Computed values

elementary step cyclo[C(CH2CH3)(SiI3)CHCHCHCH]* → cyclo[C(CH2CH3)(SiI2)CHCHCHCH]* + I* over Si-terminated IrSi(011) (lattice parameters b < a < c) | r2SCAN+rVV10//rev-vdW-DF2 (remark: not checked against measurements) | reaction energy for separately adsorbed reactants and products: -2.49 eV
gas-phase reaction LaCp3 + H2O → LaCp2(OH) + CpH | transition-state theory on ωB97M-V//PBE0-D3(BJ) (remark: not checked against measurements; the saddle lies below the separated products; the barrier from the reactants' complex may be much higher) | log10 of the pseudo-first-order rate constant in s⁻¹ at 100 Pa of co-reactant and 200 °C: -0.8 | log10 of the pseudo-first-order rate constant in s⁻¹ at 100 Pa of co-reactant and 300 °C: -0.1 | log10 of the pseudo-first-order rate constant in s⁻¹ at 100 Pa of co-reactant and 400 °C: 0.4
biaxially strained (+1.5%) clean Si(001)-(2×1), reaction BH3(g) → BH2* + H* (dissociative adsorption) at the two atoms of one dimer (bare Si and bare Si), 2.44 nm² slab cell | r2SCAN+rVV10 (remark: not checked against measurements) | E_ads of the unreacted molecule (negative = bound): -2.23 eV | energy change on going from the separated reactants to the product: -2.19 eV
Ti2CN (space group I41/amd), Ru on Ti's site, an ordered alloy | PBEsol on r2SCAN geometries (remark: not checked against measurements) | defect formation energy of dissolved Ru, chemical potentials fixed by bulk Ru and bulk Ti: 4.11 eV
Ni2Al3 (space group P-3m1), off-center C on Al's site, the 2d Al site | LAK + defect scattering theory (remark: not checked against measurements) | orientationally averaged specific residual resistivity (dilute limit): 15.6 μΩ cm per at.%
HfO2(001) (monoclinic, hydroxylated, bridging OH at 7.6 nm⁻²), C atom (in C6H16HfN2; bonded to 3 H and C; one of 2 alike) of the adsorbed product of the step O-H* + O-Hf(NEtMe)3* → (O)2Hf(NEtMe)2* + HNEtMe (earlier: Hf(NEtMe)4 binds at O-H and loses NEtMe as HNEtMe), surface concentration Γ = 0.95 nm⁻² | HSE06 ΔSCF on r2SCAN+rVV10 geometries (remark: not checked against measurements; the product may have lower forms) | shift in C 1s binding energy from that of C bonded to 3 H and another C in tetrakis(ethylmethylamino)hafnium vapour: -0.54 eV
MoSi2, step edge parallel to [1-11] between (110) terraces, C11b structure, unreconstructed, one layer high, from the vicinal (3 2 -1) surface with terraces 9.8 Å wide, third lowest-energy edge termination in PBEsol at midway chemical potentials, whose least coordinated atom is Mo with 5 neighbours, with 1 fewer Si atom per period than the crystal and its terraces would have | DFT (PBEsol) (remark: the same calculation in r2SCAN+rVV10 missed its lab check) | E_step per period (μ halfway between the pure-element limits): 1664 meV | step energy per unit length at chemical potentials midway between the pure-element limits: 368.5 meV/Å | E_step per period (Mo-rich, μ_Mo = μ of pure Mo): 1211 meV | E_step per period (Si-rich, μ_Si = μ of pure Si): 2116 meV
amorphous InGaZnO4 with 6.9 OH per nm², reaction O-[C3H9Si]* + Hf(NMe2)4 → O-Hf(NMe2)3* + [C3H9Si]NMe2 (Hf(NMe2)4 = tetrakis(dimethylamido)hafnium) at a full inhibitor layer of (dimethylamino)trimethylsilane (bound by SiMe3(NMe2) + H* → SiC3H9* + C2H7N; 3.4 per nm²), less one molecule per cell,, 1.16 nm² cell, gas at 10 Pa | transition-state theory on r2SCAN+rVV10 (remark: not checked against measurements; one patch of a glass that a learned potential made; the slab has a lower form; with estimated vibrations) | log₁₀ of the Arrhenius prefactor for the surface reaction starting from the adsorbed state, in s⁻¹, at 250 °C: 8.6 | base-10 logarithm of the unimolecular rate constant from the adsorbed state in s⁻¹ at 250 °C: -15.0
SiHCl3 on fluorinated wurtzite ZnO(10-10) with 11.9 F/nm², coverage 0.75 per nm², reacted: split into SiHCl2 (on O) and Cl (on Zn), 1 Si-Cl bond opened | r2SCAN+rVV10 (remark: not checked against measurements; the surface is metastable, as it has a lower form; other products may be lower) | energy of reactive adsorption from the gas phase, negative for exothermic adsorption: -1.78 eV
dual cation-doped m-ZrO2 (P21/c) with La on 6.25% and Al on 6.25% of cation sites and charge-compensating vacancies on 3.12% of O sites, 0 GPa, Zr28La2Al2O62 quasirandom supercell, single configuration | DFT-LDA (remark: not checked against measurements) | smallest pseudocubic lattice constant: 5.105 Å | intermediate pseudocubic lattice parameter: 5.181 Å | longest pseudocubic lattice parameter: 5.210 Å
amorphous SiO2, one Ar atom, at one cell's bottleneck, in a ring of 7 Si and 7 O atoms, centred 2.08 Å from the nearest atom of the undisturbed glass, closest contact Ar to O 2.70 Å, at the transition state | r2SCAN+rVV10 (remark: a learned potential made the glass) | harmonic vibrational frequency of the guest's highest mode with the glass atoms frozen: 240 1/cm | 2nd highest harmonic frequency of the guest (host atoms fixed): 170 1/cm
single Li atom on S-deficient freestanding monolayer 1T-TiS2, with a closest pair of S atoms removed from the top and bottom surfaces | RPBE on r2SCAN+rVV10 geometries (remark: the same calculation in r2SCAN+rVV10 missed its lab check; the empty opening is metastable) | −ΔE_ads at the most stable site, relative to the free atom: 2.91 eV | energy at the penetration transition state, referenced to the free atom: -1.37 eV | energy change from an adatom on the pristine sheet to the most stable site: 0.26 eV | energy difference between the penetration transition state and an adatom on the pristine sheet, positive if the transition state is higher: 1.80 eV
Rh (space group Fm-3m), substrate-free layer, 0.76 nm thick, parallel to the (100) plane, slab of 4 atomic layers, ordered O adlayer (6.9 atoms/nm²) on the top surface, 300 K, transport along [011] | PBEsol on rescaled r2SCAN geometries (remark: not checked against measurements; for the clean film: functionals differ widely on its moments) | fraction of the adsorbate-free film's ballistic conductance along the same lattice direction: 0.559
CaNiN (space group P42/mmc) | RPBE + Boltzmann transport (remark: the same calculation in r2SCAN missed its lab check) | ρ_a(673 K), phonon-limited: 8.32 uOhm cm | electrical resistivity due to phonon scattering at 673 K, current along c: 361 uOhm cm | directionally averaged electron-phonon resistivity at 673 K: 12.3 uOhm cm
Sb at the Σ5 symmetric tilt grain boundary on the (310) plane with [001] tilt axis in fcc Cu, areal solute density 1/0.81 nm⁻² | r2SCAN meta-GGA (remark: not checked against measurements) | surface segregation energy from a substitutional site in bulk Cu, solute left at its as-cleaved site (negative if bound): -1.90 eV
fluorinated α-Al2O3(0001), θ(F) = 15.3 nm⁻², ligand transfer F* + HCl → Cl* + HF, which hands Cl to a top Al atom (originally bonded to 3 O and 3 F), lateral cell area of 1.37 nm² | transition-state theory on RPBE//r2SCAN+rVV10 (remark: r2SCAN+rVV10 missed its lab check on barriers; a lower path may exist) | log10 of the pseudo-first-order rate constant in s⁻¹ per free site, from the gas at 1 Torr and 150 °C: -43.2 | log10 of the pseudo-first-order rate constant in s⁻¹ per free site, from the gas at 1 Torr and 250 °C: -34.4 | log10 of the pseudo-first-order rate constant in s⁻¹ per free site, from the gas at 1 Torr and 350 °C: -28.5